DFT results

formula  symmetry  system  method  remark  result
Hf$_2$PtNi  Amm2  -  GGA-PBEsol  -  bulk modulus B 178 GPa
TiAg2BeS4  I-42m  -2% [100] uniaxial strain  PET-OMat-S (machine-learned potential)  without LO-TO splitting  highest-frequency Γ mode without LO–TO splitting 471 cm^-1
Pt2MgGa  P4/mmm  -  HSE  -  elastic stiffness coefficient c$_{13}$ 132.9 GPa; elastic stiffness coefficient c$_{33}$ 220.4 GPa; elastic stiffness coefficient c$_{44}$ 73.03 GPa; Hill-averaged Poisson ratio 0.318; polycrystalline longitudinal sound velocity 4.278 km s⁻¹; polycrystalline shear wave velocity 2.211 km s⁻¹
Ag$_2$GaO$_4$  I4$_1$/a  -  HSE  -  calculated bandgap energy 0.00 eV
GaAs$_2$  Pa$\bar{3}$  -  r²SCAN  -  polycrystalline longitudinal sound velocity 4.449 km s⁻¹; polycrystalline shear wave velocity 2.442 km s⁻¹; Debye temperature from elastic constants 296.2 K
IrNi2ZnB (iridium nickel zinc boride)  #123  -  HSE  -  formation energy from the elements -0.24 eV per atom
Bi3SbO2Te4  Cm  -  evGW@r²SCAN  -  calculated smallest valence-to-conduction band gap at the same k-point 1.363 eV
NaOsF$_6$  R$\bar{3}$m  -  HSE  -  formation energy from the elements -2.19 eV per atom
CuAgCdSiTe$_4$  I$\bar{4}$  -  r²SCAN  -  effective mass of electrons 0.08 m_e
Zr4N3  I4/mmm  -  GGA-PBEsol  -  elastic stiffness coefficient c$_{33}$ 390.7 GPa; elastic stiffness coefficient c$_{44}$ 120.8 GPa; Hill-averaged Poisson ratio 0.293; polycrystalline longitudinal sound velocity 7.129 km s⁻¹; polycrystalline shear wave velocity 3.857 km s⁻¹; Debye temperature from elastic constants 537.7 K
La$_2$Rh  Fm$\bar{3}$m  -  optPBE-vdW  -  density of states N(E) averaged over approximately E$_F$ ± 0.2 eV 1.180 states/eV per atom; ⟨v$_F$⟩ 3.770 10⁵ m/s; elastic stiffness coefficient c$_{11}$ 104.0 GPa; elastic stiffness coefficient c$_{12}$ 32.16 GPa; elastic stiffness coefficient c$_{44}$ -4.65 GPa
Ca$_8$N$_2$Bi$_2$TeSe  Amm2  -  r²SCAN  -  hole eff. mass (directional harmonic avg.) 0.282 m_e
MgZnGeS$_4$  I$\bar{4}$  -  HSE  -  calculated bandgap energy 3.60 eV
ZnAlAsS  R3m  +1% biaxial strain in the (10-10) plane  PET-MAD-S 1.6 (machine-learned potential)  -  volume 21.6 Å³ per atom
LiTlSSe  Cc  -  GGA-PBEsol  -  formation energy from the elements -0.62 eV per atom
ordered SnSe$_{0.75}$Te$_{0.25}$  R$\bar{3}$m  -  LDA  doubtful: it includes the strain energy of another functional's geometry  formation energy from the elements -0.43 eV per atom